DFT results

formula, case, theory, remark, result
adsorbate-free (111) surface of CoSi2 with Si/Co/Si as its top three atomic layers, "surface Co atom (bonded to 7 Si, and to Nb of the adsorbate; 0.6 Å below the adsorbate-free surface's top heavy atom; one of 3 alike) beside reacted NbCl5 (split into Cl3Nb (on Co and Si) and 2 × Cl (on Si)), surface concentration Γ = 0.91 nm⁻²", r²SCAN on r²SCAN+rVV10 geometries, other products may be lower, "initial-state Bader charge of Co (no core hole) -0.99 e; Co Bader charge (core-hole state, incl. hole charge) -0.72 e; CLS_max − CLS_min for Co 2p3/2 over like atoms (initial state) 0.24 eV"
clean Co(0001), "surface Co atom (bonded to 9 Co, and to 3 C of the adsorbate; level with the adsorbate-free surface's top heavy atom) beside intact adsorbed Mo(C6H6)2, surface concentration Γ = 1.19 nm⁻²", r²SCAN on r²SCAN+rVV10 geometries, "partly dissociated, with a bond stretched by over 18%", "initial-state Bader charge of Co (no core hole) 0.14 e; Co Bader charge (core-hole state, incl. hole charge) 0.02 e; Co local magnetic moment (spin part, ground state) 1.51 Bohr magnetons; Co local magnetic moment (spin part, with core hole) 0.25 Bohr magnetons"